Q: What does HISS + transition-state theory with a kT/h prefactor give for a vacancy on an O site near the interface of SiO2 with polar-face 4H-SiC (structure model 3) (0.6 Å into the amorphous SiO2 from interface 2, the C face, (000-1), of 4H-SiC against SiO2, total charge +1, reaction: among the atoms of Si-H-C, a step that breaks C-H and Si-H and forms C-Si and O-H) (remark: one path at one site in one model; a more direct path may be much lower; the reactants have a lower arrangement; not checked against measurements)?
A: The log10 of the zero-point-corrected forward rate per second (at 125 °C) is 4.7 and the log10 of the zero-point-corrected forward rate per second (at 400 °C) is 8.3.

Q: What does HISS + transition-state theory with a kT/h prefactor give for a Si dangling bond back-bonded to three O atoms near the SiO2/Si(001) interface (3.1 Å into the amorphous SiO2 from interface 1, total charge 0, reaction: Si-F + H2O → Si-OH + HF) (remark: one path at one site in one model; not checked against measurements)?
A: The log10 of the zero-point-corrected forward rate per second (at 125 °C) is -4.5, the log10 of the zero-point-corrected forward rate per second (at 400 °C) is 2.9, the log10 of the zero-point-corrected reverse rate per second (at 125 °C) is 0.4 and the log10 of the zero-point-corrected reverse rate per second (at 400 °C) is 5.7.

Q: What does LC-ωPBE + transition-state theory with a kT/h prefactor give for a near-interface Si-O bond in monoclinic HfO2(001) on a-SiO2 (0.6 Å into the amorphous SiO2 from interface 1, total charge 0, reaction: Si-O + a free H atom → Si• + H-O) (remark: one path at one site in one model; the bonds that change differ from those named; the path may cross electronic states; not checked against measurements)?
A: The log10 of the zero-point-corrected forward rate per second (at 125 °C) is 4.1 and the log10 of the zero-point-corrected forward rate per second (at 400 °C) is 7.9.

Task: estimate the r2SCAN+rVV10 + transition-state theory with a kT/h prefactor result for an O vacancy near the interface of HfO2/SiO2 on Si(001) (model 2) (0.5 Å into the amorphous SiO2 from interface 1, the upper (001) face of Si against SiO2, total charge 0, reaction: Si-Si + H2O → Si-OH + H-Si) (remark: one path at one site in one model; the bonds that change differ from those named; not checked against measurements).
Answer: log10 of the zero-point-corrected forward rate per second (at 125 °C) -15.9, log10 of the zero-point-corrected forward rate per second (at 400 °C) -3.9, log10 of the zero-point-corrected reverse rate per second (at 125 °C) -16.2 and log10 of the zero-point-corrected reverse rate per second (at 400 °C) -4.1

Q: What does r2SCAN + transition-state theory with a kT/h prefactor give for a near-interface Si dangling bond with two Si and one Ge back-bonds at SiO2 on Si-strained Si0.5Ge0.5(001) (0.8 Å into the Si0.5Ge0.5 from interface 2, total charge 0, reaction: Si-H + HF → Si-F + H2) (remark: one path at one site in one model; the reactants have a lower arrangement; not checked against measurements)?
A: The log10 of the zero-point-corrected forward rate per second (at 125 °C) is -3.3 and the log10 of the zero-point-corrected forward rate per second (at 400 °C) is 3.6.